{"formula": "Ag2AuSn", "sg": "P3m1", "case": "on the lattice of Ag2CuSn", "xc": "LAK", "D(E) averaged from about 0.2 eV below to about 0.2 eV above EF [states/eV per atom]": 0.333}
{"formula": "orthorhombic Pb3HgSe2Te2", "sg": "Amm2", "xc": "PET-OMat-S (machine-learned potential)", "remark": "without LO-TO splitting", "top zone-centre optical mode [cm-1]": 145}
{"formula": "monoclinic La2Sc4Sb2S", "sg": "Cm", "xc": "MACE-MPA-0 (machine-learned potential)", "average volume per atom [Å3/atom]": 26.4}
{"formula": "chalcopyrite copper aluminum selenide", "sg": "I-42d", "case": "+3% equibiaxial strain in (100)", "xc": "GGA-PBEsol", "reciprocal of the direction-averaged inverse hole effective mass [m_0]": 0.304, "strain-induced change in total energy [meV per atom]": 9.477, "average in-plane stress (tensile positive) [GPa]": 2.345}
{"formula": "GaAl4P5", "sg": "I-4m2", "case": "on the lattice of GaAl4As5", "xc": "HSE06", "calculated VBM–CBM gap [eV]": 2.45}
{"formula": "rhombohedral Ba2LaRuO6", "sg": "R-3", "case": "+1.6% uniaxial strain parallel to [1-100]", "xc": "r2SCAN0", "remark": "doubtful: the cells may differ in a second way, such as a distortion that only some of them made, so their differences needn't come from the stated change", "calculated VBM–CBM gap [eV]": 3.52}
{"formula": "rhombohedral Pb3ZnSTe3", "sg": "R3m", "case": "in the unit cell of Cd3ZnSTe3", "xc": "r2SCANh", "remark": "doubtful: a control may not isolate what it is meant to, or may not be quite as described", "calculated min. direct gap [eV]": 1.115, "50th-percentile optical transition energy [eV]": 2.953}
{"formula": "monoclinic Ge4SSe3", "sg": "Pm", "case": "-1% uniaxial strain parallel to [010]", "xc": "rev-vdW-DF2", "conduction-band effective mass [m_0]": 0.25}
{"formula": "tetragonal CaTaNbFe3", "sg": "I4/mmm", "case": "in the unit cell of CaTaNbRu3", "xc": "r²SCAN", "net spin moment [μB/atom]": 0.75}
{"formula": "trigonal Cs2TcF6", "sg": "P-3m1", "xc": "LDA", "remark": "doubtful: the average over energy may be far from the value at the Fermi level itself, and can even change the other way", "D(E) averaged from about 0.2 eV below to about 0.2 eV above EF [states/eV per atom]": 1.811}
{"formula": "MgSiO3 post-perovskite", "sg": "Cmcm", "xc": "GGA-PBEsol", "conduction-band effective mass [m_0]": 0.38}
{"formula": "monoclinic As2SSe2", "sg": "C2/m", "case": "at 2 gigapascals", "xc": "LDA+SOC", "conduction-band effective mass [m_0]": 0.12}
{"formula": "orthorhombic ZrTa2Ti3Ge2Si", "sg": "Amm2", "xc": "optB86b-vdW", "calculated VBM–CBM gap [eV]": 0.00}
{"formula": "Zn3STe2", "sg": "C222", "xc": "PBEsol+D3(BJ)", "calculated VBM–CBM gap [eV]": 0.23}
{"formula": "Ru2Ag2Co", "sg": "R3m", "case": "spins parallel", "xc": "GGA-PBEsol", "average volume per atom [Å3/atom]": 14.1}
{"formula": "CuGaCl4", "sg": "I-4", "xc": "WC", "heat of formation [eV/atom]": -0.97}